Simulation summary

According to r2SCAN+U, the Ti2MnO6(310) surface [#60] (on: anion) has an anion-site hydrogen adsorption energy ΔE_ads of -1.81 eV.
According to r²SCAN, the (001) surface of T′-Nd2CuO4 [I4/mmm] (on: anion) has an anion-site hydrogen adsorption energy ΔE_ads of -1.73 eV.
At the r2SCAN+U level, the FeYBa2O5(001) surface [#14] shows an anion-site hydrogen adsorption energy ΔE_ads of -0.60 eV.
At the r²SCAN level, the V3CuO9(100) surface [#15] (on: anion) shows an anion-site hydrogen adsorption energy ΔE_ads of -2.47 eV.
At the r²SCAN level, the Ag3S4O16(110) surface [#2] (on: anion) shows an anion-site hydrogen adsorption energy ΔE_ads of -2.13 eV.
According to r2SCAN+U, the (10-1) surface of ScV3O9 [C2/m] (on: anion) has an anion-site hydrogen adsorption energy ΔE_ads of -1.23 eV.
At the r2SCAN+U level, the Fe5ZnO9(100) surface [#14] (on: anion) shows an anion-site hydrogen adsorption energy ΔE_ads of -2.36 eV.
At the r²SCAN level, the (011) surface of CaSn2O4 [Imma] shows an anion-site hydrogen adsorption energy ΔE_ads of 0.43 eV.